hydroxylated monoclinic HfO₂ (001) facet with 7.6 μ-OH groups per nm², Mo atom (bonded to 2 O and 2 Cl, and to O of the surface) of intact adsorbed MoO2Cl2, coverage 0.95 per nm² / r2SCAN on r2SCAN+rVV10 geometries (remark: less sure, as electrons probably drifted into a level that the hole pulls down) / Bader charge of Mo (with the core hole, counting its charge): 2.25 e / adsorbate's gain of Bader electrons with the core hole (which overstates the charge transfer): 0.43